{"formula": "CeBN2", "sg": "P-1", "xc": "r²SCAN", "formation energy from the elements [eV per atom]": -1.5}
{"formula": "ScZr2Fe3", "sg": "P4/mmm", "xc": "r²SCAN", "maximum local spin magnetic moment μ_spin within a sphere [μ_B]": 2.02}
{"formula": "CaLaZnIn", "sg": "F-43m", "xc": "r²SCAN", "shear elastic modulus [GPa]": 28.3, "Young's modulus E [GPa]": 70.3, "lateral contraction ratio ν": 0.24, "calculated density [g/cm3]": 5.34, "K [GPa]": 45.2, "universal anisotropy index A^U": 0.40}
{"formula": "La2TiRh4Si3", "sg": "P-4m2", "xc": "r²SCAN", "mean net atomic charge of La from Bader analysis [e]": 1.53, "mean net atomic charge of Ti from Bader analysis [e]": 1.30, "mean net atomic charge of Rh from Bader analysis [e]": -1.20, "mean net atomic charge of Si from Bader analysis [e]": 0.15}
{"formula": "Tb7NiI12", "sg": "R-3", "xc": "r2SCAN+rVV10", "mean Bader basin volume V_Bader of Tb [Å^3]": 19.0, "mean Bader basin volume V_Bader of Ni [Å^3]": 30.7, "mean Bader basin volume V_Bader of I [Å^3]": 45.9}
{"formula": "Sr2RhPdBi4", "sg": "Amm2", "xc": "r2SCAN+rVV10", "mean net atomic charge of Sr from Bader analysis [e]": 1.43, "mean net atomic charge of Rh from Bader analysis [e]": -0.79, "mean net atomic charge of Pd from Bader analysis [e]": -0.73, "mean net atomic charge of Bi from Bader analysis [e]": -0.33}
{"formula": "Ag3FeF7", "sg": "Cm", "xc": "r2SCAN+U", "hole mass 16° off the a-axis [m0]": 4.8, "mh* (∥ b) [m0]": 9.0, "hole effective mass at 16° from the normal to the ab plane [m0]": 20}
{"formula": "Sc6RuPt5", "sg": "Cmmm", "xc": "r²SCAN", "mean Bader basin volume V_Bader of Sc [Å^3]": 10.0, "mean Bader basin volume V_Bader of Ru [Å^3]": 22.8, "mean Bader basin volume V_Bader of Pt [Å^3]": 25.3}
{"formula": "Sc3IrGa2Al3", "sg": "P-62m", "xc": "r²SCAN", "450 nm reflectance [%]": 48, "550 nm reflectance [%]": 56, "633 nm reflectance [%]": 53, "650 nm reflectance [%]": 51}
{"formula": "PrFeGe2O7", "sg": "P21/c", "xc": "r2SCAN+U", "mean Bader basin volume V_Bader of Pr [Å^3]": 16.4, "mean Bader basin volume V_Bader of Fe [Å^3]": 8.7, "mean Bader basin volume V_Bader of Ge [Å^3]": 7.9, "mean Bader basin volume V_Bader of O [Å^3]": 14.2}
{"formula": "Ra2AgScO4", "sg": "P4/mmm", "xc": "r²SCAN", "magnitude of the Sc quadrupole coupling constant [MHz]": 27.5, "highest Sc NQR frequency [MHz]": 5.89}
{"formula": "Nb2PdIn", "sg": "Pmma", "xc": "r²SCAN", "450 nm reflectance [%]": 56, "550 nm reflectance [%]": 55, "633 nm reflectance [%]": 57, "650 nm reflectance [%]": 57}
{"formula": "A-type samaria", "xc": "r²SCAN", "m*_DOS (electrons) [m0]": 1.2, "Nc at 300 K [cm⁻³]": 3.5e+19, "E_CB2 − E_CB1 [eV]": 1.55, "hole eff. mass [m0]": 1.5, "valence band DOS mass [m0]": 1.6, "hole effective density of states (Nv) at 300 K [cm⁻³]": 5e+19}
{"formula": "magnesium tetrachloroaluminate", "sg": "C2/c", "xc": "HSE06", "calculated minimum direct band gap [eV]": 6.63, "calculated fundamental gap including spin–orbit effects [eV]": 6.61}
{"formula": "C15H17BrO3S", "sg": "P-1", "xc": "r2SCAN+rVV10", "electron occupation of the 3p subshell per sulfur atom": 1.6, "occupied S 3p band centre relative to the VBM [eV]": -7.02, "electron occupation of the 4p subshell per bromine atom": 5.0, "occupied Br 4p band centre relative to the VBM [eV]": -2.34}
{"formula": "Ca3Au8Bi", "sg": "P3m1", "xc": "r²SCAN", "real part ε1 of the complex permittivity for 633 nm light": -8.5, "imaginary part of the relative permittivity at 633 nm": 15}